Q: What does HSE06+D3 give for α-zirconium nitride bromide?
A: The E$_{form}$ is -1.8 eV per atom.

Q: What does r2SCAN meta-GGA give for SnNi$_2$Y$_5$ (I4/mcm)?
A: The E$_{form}$ is -0.5 eV per atom.

Task: estimate the DFT (PBE) result for Pa$_3$O$_4$N$_2$Br (R-3m).
Answer: E$_{form}$ -2.8 eV per atom

Task: estimate the r²SCAN+rVV10 result for CuThAsO (P4/nmm).
Answer: E$_{form}$ -2.1 eV per atom

Task: estimate the r2SCAN meta-GGA result for tungsten(VI) oxide (WO$_3$) (P4/nmm) (ISPIN = 1).
Answer: E$_{form}$ -2.3 eV per atom
In the lab, WO3 (monoclinic, P21/c) shows a formation enthalpy of -842.7 kJ/mol (298 K).

Q: What does rev-vdW-DF2 give for Ca2HgBr6 (C2/m)?
A: The E$_{form}$ is -1.5 eV per atom.

Q: What does r2SCAN meta-GGA give for Al$_3$Re$_4$Si$_5$ (Pmm2)?
A: The E$_{form}$ is -0.4 eV per atom.

Q: What does r2SCAN meta-GGA give for Ir$_3$Sr$_2$Ge (R-3m)?
A: The E$_{form}$ is -0.4 eV per atom.

Q: What does r²SCAN+rVV10 give for zirconium monofluoride (ZrF) (R-3m)?
A: The E$_{form}$ is -2.5 eV per atom.

Task: estimate the r²SCAN+rVV10 result for HfPbF$_8$ (I-4m2).
Answer: E$_{form}$ -3.1 eV per atom

Q: What does r2SCAN meta-GGA give for WSnK$_2$O$_6$ (Fm-3m)?
A: The E$_{form}$ is -2.2 eV per atom.

Task: estimate the r2SCAN meta-GGA result for Lu3Ta13Rh4 (P4/mmm) (no spin).
Answer: E$_{form}$ -0.4 eV per atom

Task: estimate the r²SCAN+D4 result for ThTeClF (P2$_1$/m).
Answer: E$_{form}$ -2.7 eV per atom

Task: estimate the r2SCAN meta-GGA result for BaCaF4 (R-3m).
Answer: E$_{form}$ -4.2 eV per atom

Task: estimate the r2SCAN meta-GGA result for clinopyroxene ZnCaGe$_2$O$_6$.
Answer: E$_{form}$ -2.2 eV per atom

Q: What does DFT (PBE) give for hexagonal rhodium monoboride?
A: The E$_{form}$ is -0.4 eV per atom.